First-principles data

compound & symmetry & system & functional & remark & result \\
\hline
ordered Sn0.125Ge0.625Si0.25 & R3m & +1.5% biaxial strain in the (0001) plane, other dimensions held & r²SCAN & - & density of states N(E) averaged over approximately E_F ± 0.2 eV 0.026 states/eV per atom \\
BaZrSi2 & Amm2 & - & MACE-MPA-0 (machine-learned potential) & without LO-TO splitting & highest phonon wavenumber at q = 0 (without LO–TO splitting) 322 1/cm \\
ordered Hf0.25Zr0.25Ti0.5Si & Pmmm & at 12 GPa & r²SCAN & - & atomic volume 15 Å3/atom \\
BaMnPb2 & I4/mmm & - & GGA-PBEsol & - & density of states N(E) averaged over approximately E_F ± 0.2 eV 0.755 states/eV per atom; largest atomic spin magnetic moment 3.594 μ_B \\